Computed values

Compound  Space group  Case  Functional  Remark  Result  experimental value
Pt  -  -  DFT (r2SCAN)  -  electronic DOS in a window of about ±0.2 eV centered on the Fermi energy 1.790 states/eV per atom; Fermi velocity averaged over the Fermi surface 4.208 10⁵ m/s; shear modulus (VRH average) 48.47 GPa; Hill-averaged Young's modulus 137.1 GPa; C11 318.2 GPa; C12 239.6 GPa  shear modulus = 61 GPa (fcc, commercial purity), Young's modulus = 167 GPa (polycrystal, drawn), C11 = 346.7 GPa (fcc, 298 K), C12 = 250.7 GPa (single crystal, 300 K)
monoclinic Fe3CoMn3  Cm  -1% equibiaxial strain in (100)  DFT (PBE)  doubtful  electronic DOS in a window of about ±0.2 eV centered on the Fermi energy 1.501 states/eV per atom  -
W2MoGeSi5  Fmm2  +0.8% biaxial strain in the (001) plane  DFT-LDA  doubtful  electronic DOS in a window of about ±0.2 eV centered on the Fermi energy 0.092 states/eV per atom  -
tetragonal BaCrSb2  I4/mmm  under 2 GPa pressure  optB88-vdW  -  electronic DOS in a window of about ±0.2 eV centered on the Fermi energy 0.729 states/eV per atom; maximum site-projected spin moment 3.201 μB  -
cubic Sn2RuTaO6  Fm-3m  -  DFT (PBEsol)  -  electronic DOS in a window of about ±0.2 eV centered on the Fermi energy 0.351 states/eV per atom; degree of spin polarisation around E_F -47.93 %; maximum site-projected spin moment 0.648 μB  -
hexagonal HfTiN2  P-6m2  uniaxial [1-100] strain of +2%, laterally clamped  DFT (PBEsol)  -  electronic DOS in a window of about ±0.2 eV centered on the Fermi energy 0.264 states/eV per atom; E_strain 6.441 meV per atom; axial stress under uniaxial loading (tensile positive) 10.28 GPa  -
orthorhombic Pd4AuCuSn2  Amm2  -  DFT (r2SCAN)  -  electronic DOS in a window of about ±0.2 eV centered on the Fermi energy 0.407 states/eV per atom  -
MnFe  Pm-3m  -  DFT-LDA  -  electronic DOS in a window of about ±0.2 eV centered on the Fermi energy 1.168 states/eV per atom; Fermi velocity averaged over the Fermi surface 3.056 10⁵ m/s; degree of spin polarisation around E_F 48.57 %; maximum site-projected spin moment 1.649 μB  -
tetragonal Zr2Ti3N5  I4/mmm  +0.75% equibiaxial strain in (001)  revPBE  -  electronic DOS in a window of about ±0.2 eV centered on the Fermi energy 0.427 states/eV per atom  -
inverse Heusler Mn2CoSi  F-43m  -  DFT (r2SCAN)  -  electronic DOS in a window of about ±0.2 eV centered on the Fermi energy 0.755 states/eV per atom; Fermi velocity averaged over the Fermi surface 3.234 10⁵ m/s; degree of spin polarisation around E_F -50.16 %; maximum site-projected spin moment 3.551 μB  -
NbO2  -  two-dimensional crystal  DFT-LDA  -  electronic DOS in a window of about ±0.2 eV centered on the Fermi energy 0.709 states/eV per atom  -
tetragonal TiTaRu2  P4/mmm  -  AM05  -  electronic DOS in a window of about ±0.2 eV centered on the Fermi energy 0.771 states/eV per atom; Fermi velocity averaged over the Fermi surface 3.450 10⁵ m/s  -
tetragonal RbZr2PCl6  P4/mmm  -  r2SCAN+rVV10  -  electronic DOS in a window of about ±0.2 eV centered on the Fermi energy 1.209 states/eV per atom  -
CaIr2  Fd-3m  on the lattice of SrIr2  WC  -  electronic DOS in a window of about ±0.2 eV centered on the Fermi energy 1.044 states/eV per atom  -
cubic LiMgPdAu  F-43m  -  LDA (VWN)  -  electronic DOS in a window of about ±0.2 eV centered on the Fermi energy 0.330 states/eV per atom; Fermi velocity averaged over the Fermi surface 8.333 10⁵ m/s  -
B2 WMo  -  initial space group P4/mmm  DFT (PBE)  -  electronic DOS in a window of about ±0.2 eV centered on the Fermi energy 0.521 states/eV per atom  -
tetragonal ZrW4N5  I4/m  -  WC  doubtful  electronic DOS in a window of about ±0.2 eV centered on the Fermi energy 0.362 states/eV per atom  -
rhombohedral Ni3S2  R32  uniaxially strained by -1.6% along [11-20]  DFT (PBEsol)  -  electronic DOS in a window of about ±0.2 eV centered on the Fermi energy 0.385 states/eV per atom; E_strain 1.684 meV per atom; axial stress under uniaxial loading (tensile positive) -2.524 GPa  -
ZrNbC2  R-3m  on the lattice of TiNbC2  DFT (PBE)  -  electronic DOS in a window of about ±0.2 eV centered on the Fermi energy 0.279 states/eV per atom; Fermi velocity averaged over the Fermi surface 6.811 10⁵ m/s  -
orthorhombic Mo2Pt3Pd  Pmm2  +2% equibiaxial strain in (001)  DFT (PBE)  -  electronic DOS in a window of about ±0.2 eV centered on the Fermi energy 0.651 states/eV per atom  -
monoclinic Pt3PdGe2Si2  Pm  +2% equibiaxial strain in (001)  DFT (PBEsol)  -  electronic DOS in a window of about ±0.2 eV centered on the Fermi energy 0.239 states/eV per atom; E_strain 7.950 meV per atom; average in-plane normal stress (+ tensile, − compressive) 4.330 GPa  -
Sn2Cd2SeTe3  Pmm2  +2.4% uniaxial strain along [001]  RPBE  -  electronic DOS in a window of about ±0.2 eV centered on the Fermi energy 0.205 states/eV per atom  -
orthorhombic Fe2Ru3Ni3  Pmmm  uniaxial [010] strain of +2.4%, laterally clamped  DFT (PBE)  -  electronic DOS in a window of about ±0.2 eV centered on the Fermi energy 1.111 states/eV per atom; degree of spin polarisation around E_F 1.86 %; maximum site-projected spin moment 2.443 μB  -
tetragonal SnSi2CGe2  I-4m2  -1.6% equibiaxial strain in (001)  rev-vdW-DF2  doubtful  electronic DOS in a window of about ±0.2 eV centered on the Fermi energy 0.309 states/eV per atom  -